Computed values

## Cd2Hg2SeTe2S (Cm)
SevenNet-0+D3(BJ) (machine-learned potential) results
highest zone-centre vibration of the computed cell: 246.3 cm⁻¹
energy of mixing from Cd2Hg2SeTe3 and Cd2Hg2SeS3 in the P3m1 structure: 0.152 meV/atom

## U2SbN2 (I4/mmm), (100) surface, 3.8 Å film
PBEsol results
surface energy: 1.4 J/m2